Calculated properties

Formula, Method, Remark, Result
β-Ga2O3(001) with a ScSb overlayer, r2SCAN with HSE06 band edges, this method failed its lab check, Schottky barrier height for electrons -0.08 eV; Schottky barrier height for holes 4.26 eV
GaN(0001) with a Pt3In overlayer, r2SCAN with HSE06 band edges, this method failed its lab check, Schottky barrier height for electrons 1.42 eV; Schottky barrier height for holes 1.73 eV
TiB2(10-11) on a rhombohedral Ga2O3(0001) substrate, r2SCAN+rVV10 with HSE06 band edges, this method failed a lab check: a barrier's change between two metals on one substrate, Schottky barrier height for electrons 1.22 eV; Schottky barrier height for holes 3.42 eV
ZrGa on 3C-SiC(001), r2SCAN with HSE06 band edges, this method failed its lab check, Schottky barrier height for electrons 0.52 eV; Schottky barrier height for holes 1.70 eV
AlGaAs2(110) with a VRh3 overlayer, r2SCAN with HSE06 band edges, this method failed its lab check, Schottky barrier height for electrons 0.78 eV; Schottky barrier height for holes 0.96 eV
Ir(111) on MgO(110) (rock salt structure), r2SCAN+rVV10 with HSE06 band edges, -, Schottky barrier height for electrons 3.37 eV
Ru on AlN(0001), r2SCAN with HSE06 band edges, this method failed its lab check, Schottky barrier height for electrons 3.34 eV; Schottky barrier height for holes 2.27 eV
N-terminated diamond(001) with a ZrIr2 overlayer, r2SCAN with HSE06 band edges, this method failed its lab check, Schottky barrier height for electrons 3.28 eV; Schottky barrier height for holes 2.02 eV
Sb2Te(0001) on a RbCaF3(100) substrate, r2SCAN+rVV10 with HSE06 band edges, this method failed a lab check: a barrier's change between two metals on one substrate, Schottky barrier height for electrons 5.01 eV; Schottky barrier height for holes 3.70 eV
In2AsP(110) with a NbH2 overlayer, r2SCAN with HSE06 band edges, this method failed its lab check, Schottky barrier height for electrons -0.21 eV; Schottky barrier height for holes 0.96 eV
Im-3m Ta(110) on I-42d ZnSnP2(110), r2SCAN+rVV10 with HSE06 band edges, this method failed a lab check: a barrier's change between two metals on one substrate, Schottky barrier height for electrons 1.05 eV; Schottky barrier height for holes 0.67 eV
GaN(000-1) with an YRh overlayer, r2SCAN with HSE06 band edges, this method failed its lab check, Schottky barrier height for electrons 1.28 eV; Schottky barrier height for holes 1.87 eV
Ta2C(10-10) on a ScAlN2(100) [wurtzite (11-20)] substrate, r2SCAN+rVV10 with HSE06 band edges, this method failed a lab check: a barrier's change between two metals on one substrate, Schottky barrier height for electrons 1.37 eV; Schottky barrier height for holes 2.84 eV
Sc3RuC4 on diamond(001), r2SCAN with HSE06 band edges, this method failed its lab check, Schottky barrier height for electrons 3.96 eV; Schottky barrier height for holes 1.34 eV
AlN(000-1) with a ZrRu overlayer, r2SCAN with HSE06 band edges, this method failed its lab check, Schottky barrier height for electrons 2.25 eV; Schottky barrier height for holes 3.36 eV
Zr2Ni(110) on a SrSb2O6(11-20) substrate, r2SCAN+rVV10 with HSE06 band edges, this method failed a lab check: a barrier's change between two metals on one substrate, Schottky barrier height for electrons 0.74 eV; Schottky barrier height for holes 4.11 eV
W2C(101) on a Cu3AsS4(010) substrate, r2SCAN+rVV10 with HSE06 band edges, this method failed a lab check: a barrier's change between two metals on one substrate, Schottky barrier height for electrons 0.51 eV; Schottky barrier height for holes 0.46 eV
Au(001) on Bi2O3(010) (bismite structure), r2SCAN+rVV10 with HSE06 band edges, -, Schottky barrier height for electrons 1.68 eV
Ni(111) bonded to Sr-terminated SrSnO3(010) (orthorhombic perovskite structure), r2SCAN+rVV10 with HSE06 band edges, -, Schottky barrier height for electrons 0.50 eV
c-BN(001) with a Rh2Si overlayer, r2SCAN with HSE06 band edges, this method failed its lab check, Schottky barrier height for electrons 3.25 eV; Schottky barrier height for holes 2.53 eV
Ag(001) bonded to Ca-terminated CaSnO3(010) (orthorhombic perovskite structure), r2SCAN+rVV10 with HSE06 band edges, -, Schottky barrier height for electrons 0.98 eV
Ag(110)/1L GaS junction, r2SCAN+rVV10 with HSE06 band edges, "this method failed a lab check: a barrier's change between two contacts, against spectra", Schottky barrier height for electrons 0.395 eV; Schottky barrier height for holes 2.88 eV
"Si(001) with an Ir2Si overlayer, with interfacial Mg", r2SCAN with HSE06 band edges, this method failed its lab check, Schottky barrier height for electrons 0.64 eV; Schottky barrier height for holes 0.48 eV
α-Ga2O3(0001) with a Ni3Sb overlayer, r2SCAN with HSE06 band edges, this method failed its lab check, Schottky barrier height for electrons 2.46 eV; Schottky barrier height for holes 2.17 eV